Calculated properties

Crystal  Symmetry  Functional  Result
KHfCl$_{14}$  P1, no. 1  r2SCAN+rVV10  Cl–Cl nearest-neighbor distance 2.01 Å; closest Hf–Cl contact distance 2.36 Å; closest K–Cl contact distance 3.17 Å
MgRhPtGa  F-43m, no. 216  r2SCAN  closest Mg–Pt contact distance 2.65 Å; closest Mg–Rh contact distance 2.65 Å; closest Rh–Ga contact distance 2.65 Å
NbAl10  Fd-3m  r2SCAN  closest Nb–Al contact distance 2.59 Å; Al–Al nearest-neighbor distance 2.66 Å
Sc$_{3}$Ni$_{3}$Si  C2/m, no. 12  r2SCAN  closest Ni–Si contact distance 2.25 Å; Ni–Ni nearest-neighbor distance 2.36 Å; closest Sc–Ni contact distance 2.68 Å; closest Sc–Si contact distance 2.70 Å